Computed values

With transition-state theory on HSE06-D3(BJ)//r²SCAN+rVV10, we obtain for (2,4-dimethylpentadienyl)(ethylcyclopentadienyl)ruthenium adsorbed on a full inhibitor layer of acetic acid (bound by AcOH + OH* → C2H3O2* + H2O; 3.4 per nm²), less one molecule per cell, on a-SiO₂ slab with 4.1 surface OH per nm² (1.45 nm² periodic slab, gas held at 10 Pa) (remark: not checked against measurements; one patch of a glass that a learned potential made; the slab has a lower form; with estimated vibrations) a log₁₀ of the equilibrium fractional surface coverage of the undissociated molecule at 250 °C, reactions excluded of -7.6.